{"compound": "Ir3Li", "space_group": "#123", "method": "LDA", "average Fermi velocity [10⁵ m/s]": 4.763}